Crystal, Case, Method, Remark, Segregation energy relative to the most stable bulk Ru site (negative = bound) [eV]
hcp Ru asymmetric 70° GB (10 -6 -4 1)/(8 -6 -2 -9) with interstitial C, "stability rank 2 (of 94 sites, from the most stable down) by ML interatomic potential, 0.99 solute atoms per nm² of area", DFT (r2SCAN), not checked against measurements, -1.73